Relaxed structures from a DFT study of an O vacancy near the interface of orthorhombic Hf0.5Zr0.5O2(100) on amorphous Al2O3

They can include metastable forms and reference structures, such as a clean host or a free molecule. Learned potentials proposed many of the starting structures, and made any amorphous part.

A periodic cell (Al108Hf50O361Zr50, charge +2), relaxed in HSE06:
569
Lattice="11.3553 11.343 0 -11.2586 11.343 0 0 0 24.4208" pbc="T T T"
O -4.157 15.295 0.041
O 7.156 15.293 0.024
O -7.681 8.171 0.106
O 7.511 8.713 0.125
O -6.814 10.772 0.083
O 4.519 10.828 0.06
O -5.028 12.914 0.089
O 6.282 12.936 0.09
O 1.361 3.39 0.165
O -2.732 6.106 0.183
O 3.607 8.202 0.155
O -3.868 8.729 0.154
O 1.406 14.747 0.158
O 4.742 15.827 0.224
O -2.658 17.47 0.173
O -6.557 15.853 0.258
O -1.256 10.114 0.423
O 10.074 10.076 0.393
O -0.204 6.253 0.452
O -9.475 10.99 0.496
O -2.238 13.55 0.525
O 9.109 13.557 0.544
O -0.14 17.813 0.515
O 1.81 10.983 0.592
Zr -4.882 11.07 0.937
Zr 6.484 11.103 0.92
Zr -0.463 8.093 1.033
Zr 4.167 17.714 1.041
Zr -2.439 4.252 1.138
Zr 4.138 6.372 1.057
Zr -9.337 12.964 1.123
Zr -2.399 15.611 1.141
Zr 1.953 13.026 1.15
Zr -0.158 19.664 1.236
Hf 1.122 5.023 1.413
Hf 3.36 9.848 1.403
Hf 1.105 16.424 1.412
Hf -3.847 7.201 1.498
Hf -8.052 9.722 1.455
Hf -5.703 14.355 1.457
Hf 5.596 14.378 1.459
Hf -3.715 18.599 1.524
Hf -1.385 11.973 1.567
Hf 9.953 11.965 1.557
O -7.478 13.186 1.796
O 3.827 13.161 1.795
O -3.153 10.972 1.979
O 8.178 10.992 1.976
O -0.628 15.434 2.096
O 1.589 19.963 2.07
O -0.663 4.205 2.166
O -5.435 6.162 2.239
O 5.84 6.384 2.311
O -1.955 7.943 2.348
O 5.129 10.192 2.416
O -1.821 19.281 2.424
O 0.427 1.16 2.483
O -6.218 10.221 2.458
O 0.464 12.51 2.504
O 7.36 14.763 2.545
O 2.831 16.995 2.514
O 2.786 5.655 2.563
O -3.958 14.777 2.556
O -7.454 8.01 2.736
O -5.204 12.572 2.709
O 6.098 12.565 2.71
O 1.619 3.41 2.792
O -2.976 5.691 2.797
O 0.406 6.857 2.811
O 3.519 8.168 2.756
O 1.67 14.751 2.771
O -2.942 17.039 2.792
O -0.732 10.292 2.888
O -0.687 21.639 2.876
O -4.228 8.551 3.1
O 7.106 8.594 3.128
O 2.647 10.939 3.082
O -8.652 10.962 3.099
O 0.42 17.785 3.089
O -1.858 13.134 3.23
O 9.465 13.153 3.214
O -6.363 15.337 3.179
O 4.928 15.282 3.21
Zr -2.522 9.678 3.687
Zr 8.812 9.671 3.73
Zr -6.897 11.962 3.724
Zr 4.392 11.991 3.734
Zr -0.158 2.897 3.802
Zr -0.119 14.262 3.787
Zr 2.159 18.781 3.788
Zr -4.733 5.126 3.867
Zr -4.68 16.488 3.865
Hf -1.42 6.383 4.016
Zr 2.079 7.349 3.976
Hf 3.111 4.044 4.119
Hf 5.305 8.613 4.074
Hf -5.983 8.651 4.095
Hf -10.486 10.896 4.105
Hf 0.807 10.961 4.105
Hf -3.694 13.201 4.087
Hf 7.616 13.189 4.068
Hf 3.121 15.439 4.109
Hf -1.383 17.723 4.075
O 1.033 8.944 4.557
O -3.553 11.132 4.634
O 7.759 11.142 4.641
O -8.045 13.359 4.623
O 3.238 13.374 4.617
O -1.218 4.407 4.69
O -5.832 6.627 4.713
O 5.424 6.611 4.726
O -1.25 15.704 4.67
O 1.018 20.215 4.659
O -2.029 8.094 5.022
O 0.168 1.282 5.12
O -6.599 10.394 5.117
O 4.692 10.37 5.072
O 0.194 12.668 5.146
O 2.476 17.182 5.117
O -2.034 19.455 5.095
O 2.46 5.768 5.154
O -4.315 14.901 5.178
O 7.004 14.883 5.173
O 1.338 3.531 5.417
O -3.158 5.847 5.36
O -7.734 8.126 5.388
O 3.577 8.091 5.439
O -5.428 12.644 5.381
O 5.859 12.636 5.374
O 1.378 14.91 5.402
O -3.169 17.191 5.377
O -0.865 21.715 5.445
O -0.889 10.384 5.454
O 0.018 6.633 5.615
O -4.641 8.877 5.785
O 6.612 8.857 5.771
O -9.19 11.096 5.826
O 2.119 11.13 5.823
O -2.418 13.391 5.837
O 8.933 13.407 5.807
O -6.879 15.63 5.834
O 4.414 15.652 5.824
O -0.122 17.93 5.8
Zr -2.551 4.095 6.414
Zr -0.286 8.651 6.377
Zr -4.782 10.907 6.398
Zr 6.514 10.893 6.385
Zr -9.293 13.118 6.419
Zr 2.003 13.153 6.419
Zr -2.509 15.444 6.42
Zr 4.281 17.709 6.413
Zr -0.239 19.98 6.413
Zr 4.262 6.345 6.465
Hf 0.971 5.13 6.731
Hf -3.544 7.424 6.704
Hf 3.258 9.713 6.739
Hf -1.275 11.977 6.738
Hf 10.031 11.965 6.723
Hf 5.547 14.221 6.748
Hf 1.013 16.501 6.728
Hf -3.482 18.783 6.718
Hf -8.036 9.698 6.753
Hf -5.747 14.214 6.761
O -5.214 6.273 7.247
O -0.722 4.021 7.308
O 6.102 6.282 7.269
O 1.536 8.61 7.269
O -2.984 10.842 7.317
O 8.314 10.841 7.309
O -7.465 13.074 7.31
O 3.834 13.086 7.305
O -0.674 15.345 7.304
O 1.591 19.951 7.309
O 0.461 1.121 7.722
O 2.729 5.666 7.712
O -1.76 7.954 7.697
O 0.515 12.467 7.736
O 7.319 14.766 7.745
O 2.784 17.022 7.702
O -6.241 10.21 7.794
O 5.046 10.219 7.774
O -3.986 14.769 7.766
O -1.726 19.31 7.764
O -2.851 5.683 7.982
O -7.398 7.963 8.006
O 3.893 7.964 8.026
O -0.658 10.212 8.04
O 6.193 12.505 8.04
O -2.8 17.032 7.988
O -0.612 21.56 8.039
O 1.612 3.399 8.062
O -5.107 12.504 8.051
O 1.663 14.75 8.057
O 0.374 6.332 8.388
O -4.116 8.52 8.444
O 7.172 8.547 8.437
O 0.439 17.655 8.446
O -8.604 10.826 8.495
O 2.697 10.82 8.491
O -1.841 13.126 8.487
O 9.463 13.13 8.47
O 4.96 15.341 8.479
O -6.349 15.355 8.482
Zr -4.667 5.163 9.012
Zr 2.124 7.39 9.01
Zr -4.611 16.505 9.028
Zr 2.184 18.73 9.015
Zr -0.189 2.862 9.057
Zr -2.452 9.721 9.083
Zr 8.855 9.72 9.089
Zr -6.856 11.923 9.06
Zr 4.444 11.928 9.05
Zr -0.139 14.218 9.058
Hf -1.41 6.389 9.347
Hf -10.468 10.812 9.302
Hf 0.833 10.826 9.301
Hf 3.114 4.002 9.381
Hf -5.901 8.576 9.409
Hf 5.395 8.579 9.413
Hf -3.636 13.196 9.434
Hf 7.667 13.194 9.418
Hf 3.164 15.346 9.374
Hf -1.36 17.74 9.361
O -5.909 6.54 9.825
O 5.397 6.543 9.832
O 0.954 8.818 9.912
O -8.039 13.314 9.95
O 3.258 13.313 9.946
O 1.002 20.157 9.928
O -1.206 4.379 9.995
O -3.568 11.175 9.983
O 7.734 11.178 9.981
O -1.171 15.717 10.004
O 2.454 5.741 10.233
O 2.52 17.08 10.236
O 0.221 1.196 10.289
O 0.257 12.546 10.3
O 7.105 14.94 10.327
O -1.985 8.118 10.392
O -4.218 14.938 10.35
O -1.947 19.466 10.416
O -3.22 5.89 10.542
O -6.545 10.334 10.509
O 4.756 10.338 10.501
O -0.984 10.438 10.639
O 10.326 10.439 10.637
O -3.176 17.232 10.551
O 1.326 3.481 10.728
O -7.761 8.063 10.663
O 3.538 8.063 10.67
O -5.501 12.691 10.73
O 5.801 12.697 10.722
O 1.371 14.83 10.726
O -4.496 8.908 10.998
O 6.797 8.904 11.002
O -0.159 6.62 11.154
O -9.179 10.928 11.194
O 2.119 10.93 11.191
O -2.356 13.372 11.171
O 8.964 13.374 11.155
O -6.887 15.584 11.226
O 4.429 15.581 11.224
O -0.121 17.962 11.177
Zr -9.377 12.901 11.536
Zr 1.922 12.905 11.536
Zr 4.109 6.285 11.641
Zr -0.233 8.761 11.646
Zr 4.159 17.623 11.638
Zr -2.674 4.161 11.652
Zr -4.782 10.864 11.712
Zr 6.52 10.865 11.704
Zr -2.629 15.506 11.667
Zr -0.188 20.104 11.656
Hf 0.807 5.06 11.889
Hf 0.85 16.402 11.897
Hf -3.42 7.421 11.957
Hf -3.377 18.766 11.966
Hf -7.908 9.538 12.12
Hf 3.391 9.543 12.118
Hf -1.249 11.957 12.188
Hf 10.057 11.957 12.184
Hf -5.933 14.078 12.235
Hf 5.367 14.072 12.238
O -5.395 6.86 12.328
O 5.907 6.851 12.34
O -0.849 4.133 12.652
O 2.362 5.93 12.732
O -2.865 10.687 12.724
O 8.443 10.687 12.714
O -0.803 15.474 12.662
O 2.409 17.27 12.732
O 1.509 8.54 12.788
O -7.843 13.324 12.769
O 3.457 13.32 12.769
O 1.562 19.885 12.789
O 0.386 1.647 12.926
O 0.432 12.992 12.932
O -4.157 14.725 12.97
O 7.15 14.726 12.955
O -2.988 5.711 13.093
O -1.621 8.091 13.117
O -0.184 10.357 13.115
O -2.943 17.055 13.101
O -1.577 19.435 13.129
O -0.133 21.701 13.117
O -6.09 9.789 13.18
O 5.205 9.797 13.177
O -5.152 12.256 13.228
O 6.155 12.255 13.217
O -7.487 7.707 13.427
O 3.817 7.71 13.434
O -3.906 8.252 13.836
O 7.392 8.26 13.834
O -1.881 1.984 13.901
Al -0.339 2.989 13.941
O 1.368 3.876 13.915
Al -5.674 7.811 13.883
Al 5.629 7.809 13.891
O -8.425 10.439 13.909
O 2.869 10.441 13.904
O -1.836 13.324 13.914
O 1.414 15.214 13.929
Al 2.113 7.165 14.048
Al -0.296 14.331 13.953
Al 2.161 18.508 14.048
Al -2.632 9.512 14.091
Al 8.677 9.512 14.084
O -6.846 15.149 14.136
O 4.454 15.143 14.134
Al 2.89 2.907 14.196
Al 1.2 9.915 14.202
Al 2.934 14.24 14.202
Al 1.256 21.261 14.199
Al -3.349 14.07 14.376
Al 7.962 14.074 14.359
O 0.318 6.375 14.459
O 0.362 17.723 14.462
Al -3.629 5.749 14.736
Al -1.118 7.362 14.724
Al -3.58 17.096 14.747
Al -1.079 18.705 14.741
O -5.383 6.083 14.77
O 5.927 6.092 14.791
Al 6.451 11.671 14.846
Al -4.858 11.672 14.856
Al -7.091 9.944 15.022
Al 4.213 9.948 15.009
Al 4.477 5.178 15.203
Al 4.517 16.524 15.189
O 1.583 8.424 15.292
O -3.526 10.552 15.285
O 7.786 10.555 15.27
O 1.636 19.772 15.289
O -3.22 4.148 15.41
Al 0.967 4.97 15.404
O 2.757 5.817 15.363
O -1.269 9.053 15.403
O -3.187 15.492 15.42
Al 1.008 16.317 15.405
O 2.803 17.167 15.356
O -1.223 20.402 15.404
O -6.031 8.524 15.488
O 5.273 8.531 15.491
O -4.26 13.15 15.521
O 7.045 13.157 15.497
O -0.501 3.878 15.582
O -10.519 10.975 15.646
O -8.901 13.443 15.56
O 2.412 13.418 15.561
O -0.465 15.23 15.588
O -2.371 6.599 15.725
O 0.775 10.967 15.652
O -2.332 17.942 15.737
O -6.235 11.311 15.827
O 5.069 11.315 15.811
O -8.064 9.926 16.543
O 3.233 9.939 16.528
Al -9.578 12.239 16.515
Al 1.734 12.219 16.52
Al -1.937 3.991 16.642
Al -0.293 9.958 16.599
Al -1.902 15.357 16.649
Al -0.237 21.307 16.59
O 4.491 16.232 16.941
O 4.449 4.894 16.955
Al -5.177 8.141 16.988
Al 6.12 8.148 16.996
Al 2.209 8.637 16.951
Al -3.098 10.307 16.98
Al 8.22 10.302 16.962
Al 2.253 19.976 16.953
O 1.159 5.24 17.229
Al -3.93 13.333 17.216
Al 7.384 13.327 17.191
O 1.209 16.575 17.224
O -2.22 2.329 17.255
O -3.437 8.622 17.331
O 7.856 8.63 17.331
O -2.179 13.687 17.258
O -4.649 6.445 17.377
O 9.823 10.906 17.448
O -4.613 17.805 17.429
Al 2.921 5.663 17.475
O -1.489 10.912 17.459
Al -6.961 10.98 17.509
Al 4.349 10.989 17.495
Al 2.965 16.999 17.474
Al -2.748 6.864 17.621
Al -2.709 18.224 17.679
O 0.488 1.386 17.752
O 3.087 7.383 17.78
O 0.708 9.15 17.822
O -3.934 11.643 17.814
O 7.368 11.639 17.766
O 0.545 12.72 17.757
O 3.128 18.718 17.776
O 0.758 20.501 17.813
O -5.938 9.405 17.931
O 5.336 9.409 17.929
O -8.45 11.979 17.871
O 2.848 11.96 17.881
O -4.82 14.557 17.939
O 6.516 14.566 17.914
Al -5.318 16.203 17.915
Al 5.991 16.197 17.881
O -2.319 5.072 17.984
O -2.299 16.421 17.997
Al -1.125 12.575 18.149
Al -1.181 1.213 18.174
O -1 7.132 18.323
O -0.938 18.48 18.275
Al 0.221 5.845 18.617
Al 0.261 17.185 18.606
O 5.118 11.629 19.002
O -6.206 11.552 19.067
Al -9.618 12.42 19.18
Al 1.697 12.408 19.193
O 3.1 5.34 19.301
Al 0.063 8.327 19.337
O 3.135 16.678 19.296
Al 0.082 19.673 19.31
O 1.222 6.992 19.505
Al -4.351 11.418 19.526
Al 6.946 11.44 19.477
O 1.252 18.337 19.5
Al -6.314 9.245 19.617
Al 4.987 9.219 19.614
O 5.873 16.279 19.645
O -3.413 6.793 19.663
O -5.405 16.291 19.681
O -3.29 18.154 19.73
Al 3.09 18.59 19.75
O -1.151 2.096 19.754
O 1.653 2.833 19.759
O -0.467 4.723 19.795
Al 3.06 7.238 19.764
O -8.097 9.207 19.834
O -1.1 13.402 19.756
O 1.699 14.16 19.766
O -0.426 16.046 19.765
Al -2.264 5.145 19.937
O -6.344 7.493 19.865
O 4.981 7.481 19.88
O 3.211 9.196 19.864
O -10.791 11.185 19.985
O 0.537 11.17 20.016
Al -2.233 16.473 19.957
O -1.466 8.922 20.136
O 8.778 11.495 20.089
O -1.434 20.242 20.144
Al 3.026 3.882 20.249
O -2.532 11.468 20.184
Al 3.072 15.215 20.241
Al -5.072 6.44 20.342
O 6.843 12.991 20.344
O -6.834 14.175 20.322
O 4.474 14.172 20.308
O -3.144 15.025 20.329
Al 0.053 3.172 20.406
O -3.189 3.728 20.359
Al 6.298 6.465 20.353
O -4.866 9.969 20.415
O 6.402 10.006 20.361
Al 4.491 12.42 20.426
O -4.479 12.965 20.381
Al 0.093 14.507 20.402
Al 6.3 14.726 20.435
O -8.516 11.887 20.528
O 2.816 11.874 20.541
Al -6.84 12.423 20.452
Al -4.999 14.72 20.451
Al 8.623 13.31 20.646
Al -9.262 10.233 20.749
Al -1.048 10.594 20.707
Al 10.233 10.589 20.665
Al -2.683 13.293 20.663
Al 2.049 10.227 20.779
Al -2.516 7.723 20.909
O 0.824 8.918 21.03
O 0.865 20.281 20.979
Al -2.363 19.039 21.142
O -1.96 6.154 21.526
O -1.946 17.336 21.564
O 3.053 7.167 21.831
O 3.089 18.506 21.809
O 2.456 4.307 21.939
O 2.533 15.627 21.936
O -6.289 11.662 21.985
O 5.065 11.651 21.953
O 0.173 2.741 22.119
O -4.904 6.253 22.071
O -3.418 8.613 22.11
O 7.737 8.712 22.052
Al 6.329 10.287 22.107
Al -5.041 10.353 22.141
O 0.223 14.085 22.12
O -4.845 17.61 22.092
O -5.063 14.878 22.275
O 6.219 14.881 22.256
O 0.439 6.439 22.447
O -8.515 10.076 22.415
O 10.286 10.553 22.419
O -2.539 13.405 22.434
O 8.737 13.389 22.424
O 0.506 17.702 22.449
Al 0.312 19.458 22.416
Al 0.227 8.201 22.517
O 2.774 10.094 22.458
O -0.916 10.394 22.459
Al 2.085 5.928 22.638
O -5.977 8.885 22.552
O 5.295 8.9 22.591
Al 2.162 17.241 22.637
Al -7.691 8.539 22.795
Al 3.596 8.546 22.821
Al 1.749 2.974 22.906
Al 1.803 14.313 22.909
O -1.402 19.327 22.905
Al -4.69 7.771 23.111
Al 6.591 7.781 23.129
Al -7.658 11.477 23.121
Al 3.693 11.511 23.064
Al -1.276 5.996 23.274
Al 7.264 13.86 23.329
Al -1.213 17.356 23.292
Al -1.158 2.456 23.424
O -1.355 7.969 23.423
Al 8.854 9.581 23.403
O -3.869 10.854 23.373
O 7.435 10.871 23.389
O 2.749 12.938 23.405
O -8.548 12.955 23.391
Al -4.012 13.85 23.361
Al -1.087 13.821 23.448
Al -5.209 16.336 23.407
Al 6.082 16.327 23.404
Al -2.475 9.56 23.475
O -1.356 4.219 23.713
O -1.234 15.584 23.785
O 0.849 20.28 23.844
Al 0.28 22.012 23.816
Al 0.268 10.658 23.926
O 0.89 8.905 24.014
O -0.164 1.08 24.222
O -0.114 12.425 24.242
O -5.391 6.679 24.33
O 2.411 5.847 24.375
O 5.914 6.681 24.351
O 2.457 17.169 24.369
